Computed values

- gaseous acetic acid (AcOH), C atom (bonded to 2 O and C), isolated molecule: r²SCAN ΔSCF on r²SCAN+rVV10 geometries C 1s binding energy (referenced to the vacuum level, calibrated to one measured line) 295.26 eV, shift in C 1s core ionisation energy relative to carbon attached to 4 H in CH₄ gas 4.42 eV, initial-state C 1s chemical shift referenced to C bonded to 4 H atoms in the free CH₄ molecule 4.39 eV, C 1s BE shift due to final-state effects, referenced to C with 4 bonded H neighbors in CH₄ vapor 0.03 eV
- amorphous InGaZnO4, Zn atom (bonded to 4 O; 2.58 Å from the defect) at interstitial H (charge -1; as H on metal; nearest metals Zn at 1.6 Å, In at 1.9 Å, Zn at 2.6 Å, Ga at 3.0 Å and In at 3.3 Å): HSE06 on r²SCAN geometries (remark: such values missed their lab check; a learned potential made the glass; usually not the lowest form at this charge) ⁶⁷Zn NQCC (C_Q) 43.4 MHz